Computed values

crystal; space group; case; theory; result
VTaC2; P4/mmm; -; SevenNet-0 (machine-learned potential); cell volume per atom 10.2 Å³/atom
Sn2GeSe6; #162; -; r2SCAN+D3(BJ); formation energy from the elements -0.34 eV atom⁻¹
L10 FeNi; #123; (110)-oriented surface, 5.3 Å film; MACE-MPA-0 (machine-learned potential); surface energy σ 2.39 J m⁻²
Ba2ZrTiO6; Fm-3m; N substituting for O, 8.33% N; mBJ; "M_tot per cell 1 μB; largest atomic spin magnetic moment 0.563 μB"